First-principles data

| crystal | case | theory | remark | migration energy for exchange with a neighbouring Ta vacancy [eV] |
|---|---|---|---|---|
| substitutional P on the Ta site in amorphous Ta50N32O18 | mean over sites | PBEsol on r2SCAN geometries | not checked against measurements; a learned potential made the glass; other atoms move most in some hops; only 2 sites gave a value; sites were chosen for an easy hop of the host's atom | 2.04 |